NiCoSi4 (No. 12), +1% biaxial strain in the (001) plane | SevenNet-l3i5 (machine-learned potential) | energy relative to the unstrained cell 1.167 meV/atom | mean in-plane stress, positive in tension 1.451 GPa
BNbO4 (Cmmm) | rev-vdW-DF2 (remark: without LO-TO splitting) | top optical phonon 1533 cm⁻¹